First-principles data

AlGa3Sb2As2 (Amm2) | HSE06 | ΔE_f -0.29 eV atom⁻¹
V5Cr4Ni (P4/mmm) | HSE06 (remark: doubtful: it includes the strain energy of another functional's geometry) | ΔE_f 0.31 eV atom⁻¹
TiCuAl (P-6m2) | PET-OMat-S (machine-learned potential) | ΔE_f -0.29 eV atom⁻¹
LuAlTa2O8 (P2) | MACE-MPA-0 (machine-learned potential) | ΔE_f -3.25 eV atom⁻¹
CrFe3Co8 (Cm) | MACE-MPA-0 (machine-learned potential) | ΔE_f 0.05 eV atom⁻¹
Al2In2SbTe3 (Imm2) | r²SCAN | ΔE_f -0.24 eV atom⁻¹
Y2HfN3 (P-3m1) | BEEF-vdW (remark: doubtful: it includes the strain energy of another functional's geometry) | ΔE_f -1.74 eV atom⁻¹
CaNi4Sb2 (P4_2/mnm) | HSE06 (remark: doubtful: it includes the strain energy of another functional's geometry) | ΔE_f -0.34 eV atom⁻¹
Sc4TiMnNi6 (P-3m1) | r²SCAN | ΔE_f -0.43 eV atom⁻¹
MnPd4Al5 (P4/mmm) | LDA (remark: doubtful: it includes the strain energy of another functional's geometry) | ΔE_f -0.76 eV atom⁻¹
Rh3Zn2Sb (P-3m1) | r²SCAN | ΔE_f -0.48 eV atom⁻¹
Sc5Al3N8 (R-3m) | r²SCAN | ΔE_f -1.84 eV atom⁻¹
Li3Ag2Cu (Amm2) | LDA (remark: doubtful: it includes the strain energy of another functional's geometry) | ΔE_f -0.09 eV atom⁻¹
La2RuRh3Si2P2 (C2) | r²SCAN | ΔE_f -1.15 eV atom⁻¹
MgZnCdS2Se (Cc) | r²SCAN | ΔE_f -1.10 eV atom⁻¹
A15 Nb3Au | LDA (remark: doubtful: it includes the strain energy of another functional's geometry) | ΔE_f -0.12 eV atom⁻¹
InSb3Se6 (P2_1/m) | PBEsol | ΔE_f -0.30 eV atom⁻¹
GeSeTe (P3m1) | rMS-RPBEl (remark: doubtful: it includes the strain energy of another functional's geometry) | ΔE_f 0.03 eV atom⁻¹
NaAcTe2 (R-3m) | r2SCAN-L (remark: doubtful: it includes the strain energy of another functional's geometry) | ΔE_f -1.62 eV atom⁻¹
Hf3Rh2NiGa3 (P-62m) | r²SCAN | ΔE_f -0.82 eV atom⁻¹
Co2N (P-31m) | PET-OMat-S (machine-learned potential) | ΔE_f 0.05 eV atom⁻¹
VW3N4 (Imm2) | r2SCAN+SOC | ΔE_f -0.49 eV atom⁻¹
Mg5Zr4 (I4/mmm) | SG4 | ΔE_f 0.01 eV atom⁻¹
Au4Ag3CdIn (Cm) | r2SCAN+rVV10 (remark: doubtful: it includes the strain energy of another functional's geometry) | ΔE_f -0.14 eV atom⁻¹